Within a mean-field microkinetic model on optB88-vdW//rev-vdW-DF2 (worse than guessing on published processes), thermal ALD of iridium films on the Ir(111) substrate by sequential exposures to [Ir(acac)3] and HCHO (doses: 10 Pa for 2 s then 100 Pa for 10 s, with 5 s purges, acac: acetylacetonate) (remark: this model missed its lab check; the model has no sink for the precursor's carbon, so any that stays limits growth; no growth of Ir, with solid C favoured; that may be false, as this functional puts deposition too far uphill) is found to have a net Ir GPC at 100 °C of 0.00 atoms/nm² and a net Ir GPC at 200 °C of 0.00 atoms/nm².
the CpIr(CO)2/SiH<sub>3</sub>Cl thermal ALD process for IrSi on Si-terminated IrSi(011) (b < a < c) (doses: 10 Pa for 2 s then 100 Pa for 10 s, with 5 s purges) was studied in a mean-field microkinetic model on r2SCAN+rVV10//rev-vdW-DF2 (worse than guessing on published processes) (remark: this model missed its lab check; growth from the precursor alone may be false; the precursor already loosens a ligand as it lands; the model has no sink for the precursor's carbon, so any that stays limits growth; some by-products' volatility is assumed; no growth of IrSi, with solid C favoured; that may be false, as this functional puts deposition too far uphill), where its net Ir GPC at 100 °C equals 0.00 atoms/nm² and its net Si GPC at 100 °C equals 0.00 atoms/nm².